DFT results

## SrCu2O2 (Fddd), Ag substituting for Sr, 1 in 6
MACE-MPA-0 (machine-learned potential) results
energy of substitution: 4.53 eV

## Si4Ge3C (P-43m, #215), In(Si), 1 in every 16 substituted
PET-MAD-S 1.6 (machine-learned potential) results
energy of substitution: 0.55 eV

## SnSi4C5 (P3m1, #156), Al(Si) (site 1 of 4), 1 in every 16 substituted
PBE+D3 results
remark: doubtful: it includes the strain energy of another functional's geometry
energy of substitution: 0.99 eV

## TaNb2N3 (P-6m2, #187), vanadium substitutional on niobium, (0001)-oriented, in-plane biaxial strain of +1.5%, 1 of 8 sites doped
DFT (PBEsol) results
energy of substitution: 0.52 eV

## ZrTi3Si8 (Cm, #8), Nb(Ti) (site 2 of 2), 1 in every 6 substituted
MACE-MPA-0 (machine-learned potential) results
energy of substitution: 0.36 eV

## V6Ni16Si7 G-phase, Sb(Si) (site 2 of 2), 1 in every 7 substituted
MACE-MPA-0 (machine-learned potential) results
energy of substitution: 2.70 eV

## T2-MgAl2C2, Pb(Al), 1 in every 12 substituted
DFT (PBEsol) results
energy of substitution: 5.40 eV

## Sc2MnSe4 (I4_1/amd, #141), Zn(Mn), 1 in every 4 substituted
DFT (PBE) results
energy of substitution: -0.40 eV

## Hf3ZrO8 (P-42m), In substituting for Zr, 1 in 4
DFT-LDA results
remark: doubtful: it includes the strain energy of another functional's geometry
energy of substitution: 8.16 eV

## Ga2NP (P-4m2, #115), C(N), 1 in every 8 substituted
DFT-LDA results
energy of substitution: 2.42 eV

## PtPdSi (I-4m2, #119), Au(Pd), 1 in every 8 substituted
DFT (PBE) results
remark: doubtful: it includes the strain energy of another functional's geometry
energy of substitution: 1.43 eV

## SnSi3Ge4 (P3m1, #156), Bi(Ge) (site 2 of 4), 1 in every 16 substituted
DFT-LDA results
energy of substitution: 1.19 eV